First-principles data

## amorphous Ga-Zn-O with Ga:Zn = 1:5, Zn atom (neighbours O at 1.91, 1.93, 2.00 and 2.02 Å; nearest metal Zn at 2.78 Å), defect-free, quenched sample 5
DFT (r2SCAN) results
remark: not checked against measurements; a learned potential made the glass
Zn 1s binding energy shift in the initial-state approximation, relative to the Zn mean in the pristine film: -0.23 eV